{"formula": "IrBiO4", "case": "(001) film, about 7 Å thick (on the ordered crystal's own axes), with As for the outermost Bi", "xc": "PBEsol", "work function [eV]": 5.86}